DFT results

Compound; Case; Theory; Remark; Result
amorphous In-Ga-Zn oxide (In:Ga:Zn = 2:1:3); "O atom (bonded to 1 In, 1 Ga and 2 Zn; 3.44 Å from the defect) at interstitial H (charge -1; as a hydroxyl; nearest metals Zn at 2.3 Å, Zn at 2.3 Å, Zn at 2.5 Å, Zn at 2.6 Å and Zn at 2.8 Å)"; r²SCAN; "not checked against measurements; a learned potential made the glass; metals trap two of the electrons, and in HSE06 such forms are almost never as stable as charge +1; includes a lasting rearrangement of the glass; without the cell's charged background, about 0.2 eV higher per unit of positive charge; with the core hole its sign may differ"; "ΔEB(O 1s, initial state) with respect to the pristine-film O average -0.01 eV; O 1s binding energy shift in the initial-state approximation, relative to the same atom without the defect -0.15 eV"
amorphous Ga-Zn oxide (Ga:Zn = 1:2); "O atom (bonded to 1 Ga and 3 Zn; 2.76 Å from the defect) at an O vacancy (charge 0; the missing O was bonded to 2 Ga and 2 Zn; nearest metals Ga at 1.5 Å, Zn at 1.5 Å, Ga at 1.9 Å, Zn at 2.9 Å and Ga at 3.5 Å)"; r²SCAN; "not checked against measurements; a learned potential made the glass; with the core hole its sign may differ"; "ΔEB(O 1s, initial state) with respect to the pristine-film O average 1.00 eV; O 1s binding energy shift in the initial-state approximation, relative to the same atom without the defect 0.00 eV"
amorphous GaZnO_x (Ga/Zn = 1/1); "O atom (bonded to 2 Ga; 3.99 Å from the defect) at an O vacancy holding one H (charge -1; as H on metal; the missing O was bonded to 2 Ga and 1 Zn; nearest metals Zn at 1.7 Å, Ga at 1.7 Å, Ga at 2.1 Å, Zn at 3.4 Å and Ga at 3.5 Å)"; r²SCAN; "not checked against measurements; a learned potential made the glass; metals trap two of the electrons; without the cell's charged background, about 0.2 eV higher per unit of positive charge; with the core hole its sign may differ"; "ΔEB(O 1s, initial state) with respect to the pristine-film O average -0.98 eV; O 1s binding energy shift in the initial-state approximation, relative to the same atom without the defect -0.14 eV"
amorphous mixed oxide of indium, gallium and zinc in the atomic proportions 3:1:1; O atom (neighbours Ga at 1.91 Å (which has 5 O), In at 2.07 Å (5 O), In at 2.15 Å (6 O)), non-defective cell, melt-quench realization 5; r²SCAN; "not checked against measurements; a learned potential made the glass"; ΔEB(O 1s, initial state) with respect to the pristine-film O average -0.29 eV
amorphous In-Ga-Zn oxide (In:Ga:Zn = 5:1:6); O atom (neighbours Zn at 2.00 Å (which has 5 O), In at 2.11 Å (6 O), In at 2.15 Å (5 O), In at 2.28 Å (6 O)), defect-free, quenched sample 5; r²SCAN; "not checked against measurements; a learned potential made the glass"; ΔEB(O 1s, initial state) with respect to the pristine-film O average -0.38 eV
amorphous InGaZnO4 of low density (5.53 g/cm³); "O atom (bonded to 2 In and 2 Zn; 3.28 Å from the defect) at an O vacancy with one H 3.2 Å away (charge -1; as H on metal; the missing O was bonded to 3 In and 1 Ga; the metals nearest to the vacant site are Zn at 1.4 Å, In at 1.8 Å, In at 2.3 Å, Ga at 3.0 Å and Ga at 3.5 Å)"; r²SCAN; "not checked against measurements; a learned potential made the glass; metals trap two of the electrons, and in HSE06 such forms are almost never as stable as charge +1; includes a lasting rearrangement of the glass; without the cell's charged background, about 0.2 eV higher per unit of positive charge; with the core hole its sign may differ"; "ΔEB(O 1s, initial state) with respect to the pristine-film O average -0.54 eV; O 1s binding energy shift in the initial-state approximation, relative to the same atom without the defect -0.19 eV"
amorphous mixed oxide of indium, gallium and zinc in the atomic proportions 1:2:1; "O atom (bonded to 1 In, 1 Ga and 2 Zn; 3.32 Å from the defect) at interstitial H (charge +1; as a hydroxyl; nearest metals In at 2.6 Å, Zn at 2.7 Å, In at 2.8 Å, Zn at 2.9 Å and In at 3.0 Å)"; r²SCAN; "not checked against measurements; a learned potential made the glass; without the cell's charged background, about 0.2 eV higher per unit of positive charge; with the core hole its sign may differ"; "ΔEB(O 1s, initial state) with respect to the pristine-film O average 0.56 eV; O 1s binding energy shift in the initial-state approximation, relative to the same atom without the defect 0.12 eV"
amorphous mixed oxide of indium, gallium and zinc in the atomic proportions 2:3:1; "O atom (bonded to 1 In and 2 Ga; to 2 In and 2 Ga without the defect; 2.17 Å from the defect) at an O vacancy (charge 0; the missing O was bonded to 2 In and 2 Ga; nearest metals In at 1.9 Å, Ga at 1.9 Å, Ga at 2.4 Å, In at 2.4 Å and In at 3.6 Å)"; r²SCAN; "not checked against measurements; a learned potential made the glass; with the core hole its sign may differ"; "ΔEB(O 1s, initial state) with respect to the pristine-film O average -0.28 eV; O 1s binding energy shift in the initial-state approximation, relative to the same atom without the defect 0.18 eV"
amorphous InZnO_x (In/Zn = 2/1); "O atom (bonded to 2 In and 2 Zn; 2.87 Å from the defect) at interstitial H (charge -1; as H on metal; nearest metals In at 1.9 Å, In at 2.0 Å, Zn at 2.5 Å, Zn at 2.8 Å and In at 3.0 Å)"; r²SCAN; "not checked against measurements; a learned potential made the glass; usually not the lowest form at this charge; without the cell's charged background, about 0.2 eV higher per unit of positive charge; with the core hole its sign may differ"; "ΔEB(O 1s, initial state) with respect to the pristine-film O average -0.15 eV; O 1s binding energy shift in the initial-state approximation, relative to the same atom without the defect -0.16 eV"
amorphous mixed oxide of indium, gallium and zinc in the atomic proportions 1:4:1; "O atom (bonded to 2 Ga and 1 Zn; 3.21 Å from the defect) at interstitial H (charge -1; as a hydroxyl; nearest metals Ga at 2.4 Å, Ga at 2.5 Å, In at 2.5 Å, Ga at 3.3 Å and Ga at 3.5 Å)"; r²SCAN; "not checked against measurements; a learned potential made the glass; the structure isn't a minimum in HSE06; metals trap two of the electrons, and in HSE06 such forms are almost never as stable as charge +1; includes a lasting rearrangement of the glass; without the cell's charged background, about 0.2 eV higher per unit of positive charge; with the core hole its sign may differ"; "ΔEB(O 1s, initial state) with respect to the pristine-film O average -0.30 eV; O 1s binding energy shift in the initial-state approximation, relative to the same atom without the defect 0.02 eV"
amorphous In-Ga-Zn oxide (In:Ga:Zn = 1:3:6); "O atom (bonded to 1 In, 1 Ga and 2 Zn; to 1 Ga and 3 Zn without the defect; 3.67 Å from the defect) at interstitial H (charge +1; as a hydroxyl; nearest metals Zn at 2.4 Å, Zn at 2.4 Å, Zn at 2.5 Å, Ga at 2.6 Å and Zn at 2.6 Å)"; r²SCAN; "not checked against measurements; a learned potential made the glass; without the cell's charged background, about 0.2 eV higher per unit of positive charge; with the core hole its sign may differ"; "ΔEB(O 1s, initial state) with respect to the pristine-film O average 0.26 eV; O 1s binding energy shift in the initial-state approximation, relative to the same atom without the defect 0.53 eV"
amorphous In2O3; "O atom (bonded to 3 In; 2.91 Å from the defect) at interstitial H (charge +1; as a hydroxyl; nearest metals In at 2.6 Å, In at 2.7 Å, In at 2.7 Å, In at 2.9 Å and In at 2.9 Å)"; r²SCAN; "not checked against measurements; a learned potential made the glass; without the cell's charged background, about 0.2 eV higher per unit of positive charge; with the core hole its sign may differ"; "ΔEB(O 1s, initial state) with respect to the pristine-film O average -0.17 eV; O 1s binding energy shift in the initial-state approximation, relative to the same atom without the defect 0.10 eV"
amorphous InZnO_x (In/Zn = 5/1); "O atom (bonded to 3 In and 1 Zn; to 4 In without the defect; 3.13 Å from the defect) at an O vacancy holding two H (charge 0; as two H on metals; the missing O was bonded to 3 In; nearest metals In at 1.8 Å, In at 2.2 Å, In at 2.3 Å, In at 3.1 Å and In at 3.3 Å)"; r²SCAN; "not checked against measurements; a learned potential made the glass; includes a lasting rearrangement of the glass; with the core hole its sign may differ"; "ΔEB(O 1s, initial state) with respect to the pristine-film O average 0.24 eV; O 1s binding energy shift in the initial-state approximation, relative to the same atom without the defect -0.05 eV"
amorphous InGaO_x (In/Ga = 1/1); "O atom (bonded to 2 In and 1 Ga; 3.00 Å from the defect) at an O vacancy holding one H (charge -1; as H on metal; the missing O was bonded to 2 In and 1 Ga; nearest metals Ga at 1.9 Å, In at 2.3 Å, In at 2.5 Å, In at 3.6 Å and Ga at 3.7 Å)"; r²SCAN; "not checked against measurements; a learned potential made the glass; it may ionize in a larger cell; metals trap two of the electrons, and in HSE06 such forms are almost never as stable as charge +1; without the cell's charged background, about 0.2 eV higher per unit of positive charge; with the core hole its sign may differ"; "ΔEB(O 1s, initial state) with respect to the pristine-film O average -0.27 eV; O 1s binding energy shift in the initial-state approximation, relative to the same atom without the defect 0.01 eV"
amorphous In-Zn oxide (In:Zn = 1:3); "O atom (bonded to 2 In and 2 Zn; 3.13 Å from the defect) at an O vacancy (charge +2; the missing O was bonded to 2 In and 2 Zn; nearest metals Zn at 2.3 Å, Zn at 2.4 Å, In at 2.5 Å, In at 2.6 Å and Zn at 2.9 Å)"; r²SCAN; "not checked against measurements; a learned potential made the glass; without the cell's charged background, about 0.2 eV higher per unit of positive charge; with the core hole its sign may differ"; "ΔEB(O 1s, initial state) with respect to the pristine-film O average 0.33 eV; O 1s binding energy shift in the initial-state approximation, relative to the same atom without the defect 0.38 eV"
amorphous mixed oxide of indium, gallium and zinc in the atomic proportions 1:3:2; "O atom (bonded to 1 In and 2 Ga; to 1 In, 2 Ga and 1 Zn without the defect; 3.78 Å from the defect) at an O vacancy with one H 3.9 Å away (charge -1; as H on metal; the missing O was bonded to 2 Ga and 1 Zn; the metals nearest to the vacant site are Zn at 1.2 Å, Ga at 1.8 Å, Ga at 2.2 Å, Zn at 3.1 Å and Zn at 3.6 Å)"; r²SCAN; "not checked against measurements; a learned potential made the glass; metals trap two of the electrons, and in HSE06 such forms are almost never as stable as charge +1; includes a lasting rearrangement of the glass; without the cell's charged background, about 0.2 eV higher per unit of positive charge; with the core hole its sign may differ"; "ΔEB(O 1s, initial state) with respect to the pristine-film O average -0.59 eV; O 1s binding energy shift in the initial-state approximation, relative to the same atom without the defect -0.32 eV"